DFT results

| Compound | Case | Functional | Remark | Result |
|---|---|---|---|---|
| adsorbate-free W(110) | surface W atom (bonded to 10 W, and to O of the adsorbate; level with the adsorbate-free surface's top heavy atom; one of 3 alike) beside adsorbed atomic O, coverage 0.88 per nm² | RPBE ΔSCF on r2SCAN+rVV10 geometries | its lab check passed, but had no case like this | core-level W 4f7/2 binding energy (from the Fermi level, calibrated to one measured line) 31.48 eV; core-level W 4f7/2 binding-energy shift (relative to the substrate's own line) 0.09 eV |
| amorphous InGaZnO4 with 6.9 OH per nm² | W atom (in F5W; bonded to 5 F, and to 2 O of the surface) of the adsorbed product of the step O-H* + WF6 → O-WF5* + HF, coverage 0.86 per nm² | HSE06 ΔSCF on r2SCAN+rVV10 geometries | its lab check passed, but had no case like this; one small patch, and a learned potential made the glass; the surface is metastable, as it has a lower form; its calibration, in a metal, may not carry over; the product may have lower forms; less sure, as electrons probably drifted into a level that the hole pulls down; functionals disagree widely; less sure for a transition metal in a compound | core-level W 4f7/2 binding energy (from the vacuum level of the adsorbate-free surface, calibrated to one measured line) 42.79 eV |
| amorphous HfO2 between W(110) electrodes with 6.2 more O per nm² | mean line of the regular W atoms inside the electrode in a stack | PBEsol ΔSCF on r2SCAN geometries | one small model of the interface; the stack has a lower, rebuilt form | core-level W 4f7/2 binding energy (from the Fermi level, calibrated to one measured line) 31.13 eV |
| bare Si(100), with buckled dimers (p(2×2)) | W atom (in Cl2OW; bonded to O and 2 Cl, and to Si of the surface) of reacted WOCl4 (split into Cl2OW (on Si) and 2 × Cl (on Si)), coverage 0.85 per nm² | HSE06 ΔSCF on r2SCAN+rVV10 geometries | its lab check passed, but had no case like this; its calibration, in a metal, may not carry over; other products may be lower; less sure, as electrons probably drifted into a level that the hole pulls down; less sure for a transition metal in a compound | core-level W 4f7/2 binding energy (from the vacuum level of the adsorbate-free surface, calibrated to one measured line) 38.08 eV |
| orthorhombic Hf0.5Zr0.5O2 between W(001) electrodes | mean line of the regular W atoms inside the electrode in a stack | r2SCAN ΔSCF | one small model of the interface | core-level W 4f7/2 binding energy (from the Fermi level, calibrated to one measured line) 30.96 eV |